Computed values

## third intermediate in the aqueous cleavage of the Sn-O bond of Sn(CH3)(OH)2-OSn(OH)2CH3 (a cluster model of a tin-oxo resist) by oxalic acid, 3 further explicit waters, etchant at 1 mol/L, a path on which the metal first binds the new group; at this point: with the bond whole and a new group other than water on the metal
B3LYP-D4/C-PCM results
distance between the central Sn and the leaving O: 2.157 angstrom

## surface-bound MoO(HCl)(NH) on (001)-oriented, Mo/N-terminated beta-phase Mo₂N
rev-vdW-DF2 results
remark: some starts fell apart, so it may be short-lived
shortest Mo-Mo bond length at the adsorbate/surface interface: 2.66 angstrom
minimum adsorbate–surface N–Mo distance: 2.07 angstrom
minimum adsorbate–surface O–Mo distance: 1.99 angstrom
molybdenum–chlorine bond length in the adsorbate: 2.72 angstrom
chlorine–hydrogen bond length in the adsorbate: 1.29 angstrom
molybdenum–nitrogen bond length in the adsorbate: 1.92 angstrom

## a-HfO₂ slab with 6.7 surface OH per nm², reaction MoCl5 → MoCl4* + Cl* at a full inhibitor layer of ethanol (bound by EtOH + OH* → C2H5O* + H2O; 5.9 per nm²), less one molecule per cell,, slab cell with a surface area of 1.19 nm²
optB88-vdW//r²SCAN+rVV10 results
remark: not checked against measurements; its electronic state is in doubt; one patch of a glass that a learned potential made
ETS − EIS, with the adsorbed state as initial state (IS): 1.79 eV

## atomic O adsorbed on amorphous Al2O3 with 7.2 F per nm², coverage 0.90 per nm²
rev-vdW-DF2//r²SCAN+rVV10 results
remark: not checked against measurements; one small patch, and a learned potential made the glass; the surface is metastable, as it has a lower form; a bond of the surface opens
E_ads (negative for stable adsorption): -2.48 eV
adsorption energy relative to ½ O₂: 0.61 eV